First-principles data

* magnesium cadmium sulfide (MgCd2S3) in Cmc21: r2SCAN+rVV10 D_calc 3.96 g/cm3, energy relative to competing phases 17 meV per atom, E_coh 3.36 eV per atom
* (321) Bi1 Ge2 La4 surface in I-42d: r2SCAN specific surface energy 0.9 J/m2
* zinc aluminum sulfide (Zn2Al2S5) in C2, carriers: electrons: PBEsol, with the gap widened to HSE06's optical dielectric constant ε_∞ with the gap opened to match HSE06 4.7, static dielectric constant with the band gap corrected to the HSE06 value 7.7
* K2NaVOF5 in I4mm: r2SCAN+U D_calc 3.11 g/cm3, energy relative to competing phases -32 meV per atom
* lithium copper indium telluride (LiCuIn2Te4) in I-4: HSE06+D3 formation energy per atom -0.5 eV per atom
* MgSc2Te4 in Fd-3m: phonons at Γ and the response to a field (r2SCAN+rVV10) ε_s (AMSET input) 15.3, effective energy of the polar optical phonons 30 meV
* rhombohedral graphite (C) in R-3m: r2SCAN+rVV10 shear modulus μ 121 GPa, tensile modulus 292 GPa; vs measured: C (diamond, Fd-3m): shear modulus 535 GPa, Young's modulus 1141 GPa
* Ho10Tl3Bi3 intermetallic in P-62m: r2SCAN+rVV10 formation energy per atom -0.7 eV per atom
* Ce2ZnSb4 in P-4m2: r2SCAN formation energy per atom -0.9 eV per atom
* Er4 Sb3 Te1 in Pmmm: r2SCAN+D4 K_0 69 GPa
* HfBe2 intermetallic in P6/mmm: r2SCAN magnetic moment per atom 0.0 Bohr magnetons per atom
* KSrNb2O6 in P4/mmm: r2SCAN smallest unscreened plasma frequency for any polarisation direction 3.64 eV, largest principal value of the plasma frequency tensor 3.74 eV, resistivity × mean free path (ρλ) 21.2 10⁻¹⁶ Ω m², resistivity times electron mean free path along the axis where the product is smallest 21.1 10⁻¹⁶ Ω m², worst-axis ρλ product 21.3 10⁻¹⁶ Ω m², root mean square Fermi velocity 5.92 10⁵ m/s
* elemental sulfur (S) in R-3: r2SCAN+rVV10 binding energy of the indirect exciton with lattice screening 0.3396 eV, lowest exciton binding energy including phonon screening 0.3396 eV, phonon-screened radius of the lowest exciton 4.0 Å, energy below which phonons contribute 90% of the ionic screening 57 meV, relative lowering of the binding energy E_b of the lowest-lying exciton, direct or indirect, by lattice polarization 2 %
* Cr2 O11 Si4 in P-1, temperature: 300: Boltzmann equation in PET-OMat, on a structure that the potential relaxed and DFT didn't orientationally averaged κ_ph at room temperature from the BTE with MLIP force constants 2.61 W/m·K, κ_L along the highest-κ_L direction (BTE, MLIP, 300 K) 3.11 W/m·K, lattice thermal conductivity along the least conductive direction at room temperature (BTE, machine-learned potential) 2.15 W/m·K, highest-to-lowest directional ratio of lattice thermal conductivity κ_l at room temperature obtained by solving the BTE with a machine learning potential (MLP) 1.45, Tr(κ_L)/3 of the isotope-pure crystal at room temperature from the phonon Boltzmann equation with an ML interatomic potential 2.62 W/m·K, MLIP-BTE average phonon linewidth normalized by frequency at room temperature 2.80 %
* sodium silver arsenide (NaAgAs) in Imm2: r2SCAN with the coupling to phonons Sommerfeld coefficient γ (r2SCAN, SOC-corrected where applicable) 1.74 mJ/(mol K²)
* C15 CaPt2: isotropic Eliashberg theory in r2SCAN r2SCAN-based critical temperature within the isotropic Migdal–Eliashberg formalism 0.8 K